r²SCAN ΔSCF on r²SCAN+rVV10 geometries predicts that a surface Hf atom (bonded to 6 O; 1.5 Å below the adsorbate-free surface's top heavy atom) beside the adsorbed product of the step O-H* + (O)2HfCl2* → (O)3HfCl* + HCl (earlier: HfCl4 binds at O-H and loses Cl as HCl, then the grafted group loses Cl as HCl to another O-H) on hydroxylated (001) surface of monoclinic HfO2 with 7.6 bridging OH groups per nm² (coverage 0.95 per nm²) (remark: its lab check passed, but had no case like this; its calibration, in a metal, may not carry over; the product may have lower forms; less sure for a transition metal in a compound) has a binding energy E_b of the hafnium 4f7/2 level with respect to the vacuum level of the surface without adsorbates (calibrated to one measured line) of 21.15 eV.